* F-terminated m-ZrO2(-111) (18.0 F nm⁻²), reaction Zr* + 4 F* + CH4(g) → Zr vacancy + ZrF3(CH3)(g) + HF(g) at a top Zr atom (originally bonded to 6 F; already out on the surface, 6.4 Å from its lattice site), surface: rebuilt, cell area: 1.33 nm²: ωB97M-V//r²SCAN+rVV10 (remark: r2SCAN+rVV10 missed its lab check on which materials etch; the surface has many rebuilt forms, and lower ones may exist; the surface is metastable, as it has a lower form) net reaction energy per atom removed 4.86 eV
* bulk crystalline MnCl2 (R-3m), etch reaction MnCl2(s) + 2 H2(g) → MnH2(g) + 2 HCl(g): r²SCAN+rVV10 net reaction energy per atom removed 6.01 eV
* β-ZrF4(100) with one extra ZrF4 unit, reaction Zr* + 4 F* + 4 SiBr4(g) → ZrBr4(g) + 4 SiFBr3(g) at the added Zr atom (originally bonded to 6 F), lateral cell area of 1.54 nm²: ωB97M-V//r²SCAN+rVV10 (remark: r2SCAN+rVV10 missed its lab check on which materials etch) net reaction energy per atom removed 0.75 eV
* fluorinated rutile SnO2(110) slab with 9.3 surface F per nm², reaction Sn* + 4 F* + NH3(g) → Sn vacancy + SnF3(NH2)(g) + HF(g) at a top Sn atom (originally bonded to 5 O and 1 F), lateral cell area of 1.29 nm²: rev-vdW-DF2//r²SCAN+rVV10 (remark: r2SCAN+rVV10 missed its lab check on which materials etch; sensitive to the slab's thickness) net reaction energy per atom removed 4.96 eV